Crystal & Space group & Case & Method & Remark & Result \\
\hline
4H-SiC & - & Mo$_\text{Si}$ center, 4H polytype, charge +1, spin 1/2, on the quasi-cubic site of Si, about Cs symmetry, nucleus: Mo with 4 C at 1.97 to 2.01 Å, part of the defect and with the most spin & PBEsol on HSE06 geometries & transition-metal guests' couplings missed their lab check; a mean over unlike nuclei or directions; the orbital term is left out, and may be large & isotropic ⁹⁵Mo hyperfine coupling a 37.7 MHz; axial ⁹⁵Mo hyperfine coupling b (A∥ = a + 2b) 23.7 MHz \\
(0001) surface of ruthenium with every fcc hollow occupied by one hydrogen atom & - & F atom (bonded to C) of intact adsorbed CF, coverage = 0.99/nm2 & r2SCAN ΔSCF on r2SCAN+rVV10 geometries & its lab check passed, but had no case like this; at best metastable, as a reacted form is lower; a bond of the surface opens & core-level F 1s binding energy (from the Fermi level, calibrated to one measured line) 685.92 eV \\
hexagonal La$_2$O$_3$ & P$\bar{3}$m1 & Al$_\text{La}$-N$_\text{O}$ associate, charge state +2, total spin 1/2, O site with CN = 4 (avg. O–La 2.39 Å), point group ≈ C1 & DD-PBE0 on HSE06 geometries & - & net spin on all the Al atoms 0.01 electrons; net spin on all the La atoms 0.01 electrons; net spin on all the N atoms 0.68 electrons; net spin on all the O atoms 0.31 electrons \\
bare Ni(111) slab & - & N atom (in C6H18N3Ti; bonded to 2 C and Ti, and to Ni of the surface) of the adsorbed product of the step Ti(NMe2)4 → Ti(NMe2)3* + NMe2*, coverage = 1.20/nm2 & r2SCAN on r2SCAN+rVV10 geometries & the product may have lower forms & Bader charge of N (ground state) -1.21 e; Bader charge of N (with the core hole, counting its charge) -1.19 e; adsorbate's gain of Bader electrons with the core hole (which overstates the charge transfer) 0.67 \\
formation of adsorbed molybdenum and bromine atoms from adsorbed MoBr on silicon-terminated hexagonal MoSi$_2$(10$\bar{1}$1) & - & - & rev-vdW-DF2 & this method puts whole depositions too far uphill; the surface itself rearranges & reaction energy (each species adsorbed separately) 0.72 eV \\
acetic acid adsorbed on α-cristobalite SiO2(101) with 4.9 OCH3 per nm² & - & molecularly adsorbed at 0.61 per nm² & HSE06-D3//r2SCAN+rVV10 & not checked against measurements; distant slab atoms move, so it may depend on the cell's size & adsorption energy (negative if bound) -0.53 eV \\
AbC BcA-stacked PtSSe/ZrS$_2$ heterobilayer with PtSSe on top, ordered S-Pt-Se from the bottom & - & site order bottom to top, uppercase = anion, coherently strained layers & HSE06 on r2SCAN+rVV10 geometries & not checked against measurements & computed band gap 1.60 eV \\
amorphous In-Ga-Zn-O (In:Ga:Zn = 1:4:1) & - & O atom (bonded to 3 Ga at 1.86 to 1.91 Å), defect-free, melt-quenched sample 3 & r²SCAN & such values missed their lab check; a learned potential made the glass & quadrupole coupling C_Q of ¹⁷O 5.34 MHz; field-gradient asymmetry η 0.44 \\
product complex of the vapor-phase ligand redistribution AlH(CH$_3$)$_2$ + SiF$_4$ → AlH(CH$_3$)F + SiF$_3$CH$_3$ & - & multiplicity: singlet & r2SCAN-D4//ωB97X-D3(BJ) & not checked against measurements & enthalpy at 298 K relative to the separated reactants -115.0 kJ/mol \\
V$_2$N & P$\bar{3}$1m & carbon trapped by the nitrogen vacancy, lowest-energy N site, C with 6 V neighbours, incl. vacancy formation energy, C from CH$_4$ with H$_2$ as by-product, μ(N) from elemental N & r2SCAN+rVV10 on rescaled r2SCAN geometries & not checked against measurements & solution energy (without zero-point energy) 2.68 eV; solution energy (with zero-point energy from r2SCAN) 2.14 eV \\
gas-phase ion-pair formation e⁻ + GaCl(NEt2) → GaCl⁻ + NEt2⁺ (rearranged) + e⁻ & - & - & CCSD(T)//ωB97X-D3(BJ) & not checked against measurements & thermochemical threshold energy at 0 K 5.83 eV \\
Ga dangling bond with three N back-bonds plus an added S atom near the interface between SiO$_2$ and the polar faces of GaN & - & 0.7 Å inside GaN from interface 1, SiO$_2$/GaN on the (0001) Ga face & HSE & one site in one model; the passivant also bonds to other atoms; its depth differs with its charge & net spin moment (charge state +3) 0.00 μB; length of the S atom's shortest bond, to O (charge state +3) 1.579 Å; intrinsic atomic orbital (IAO) charge of the S atom (charge state +3) 0.95 e \\
monoclinic ZrO2 & P21/c & Os on Zr's site, charge +2, spin 1, about C1 symmetry, nucleus: O with 1 Os at 1.98 Å and 2 Zr at 2.13 Å, 1.98 Å from the atom with the most spin & r2SCAN on HSE06 geometries & in a test radical the isotropic part was over 25% off the all-electron value & isotropic ¹⁷O hyperfine coupling a -6.24 MHz; axial ¹⁷O hyperfine coupling b (A∥ = a + 2b) -3.58 MHz \\
gaseous SnH(NH2) & - & name: amidohydridotin & G0W0@ωB97X-D3(BJ)//ωB97X-D3(BJ) & not checked against measurements & binding energy of occupied level 2 (counted from the highest, with levels of like energy grouped) 9.8 eV; binding energy of occupied level 3 (counted from the highest, with levels of like energy grouped) 11.9 eV; binding energy of occupied level 4 (counted from the highest, with levels of like energy grouped) 16.0 eV; binding energy of occupied level 5 (counted from the highest, with levels of like energy grouped) 16.2 eV; binding energy of occupied level 6 (counted from the highest, with levels of like energy grouped) 26.0 eV \\
Ti_i in amorphous Ga$_2$O$_3$ & - & q = +4, mean over supercells & r2SCAN+rVV10 on r2SCAN geometries & not checked against measurements; a learned potential made the glass; a lower path may be missing & barrier to migrate 10 Å from its lowest site 5.10 eV \\
perovskite SrZrO3 with 1 Y for Zr and 1 Ta for Zr in 8 formula units & - & lowest arrangement found, stress-free, space group P-1 & r2SCAN+rVV10 & not checked against measurements & effective coordination number of Zr 6; largest displacement of Zr from its ideal site 0.00 Å; mean bond length of Ta 2.000 Å; shortest bond of Ta 1.961 Å; effective coordination number of Ta 6; largest displacement of Ta from its ideal site 0.00 Å \\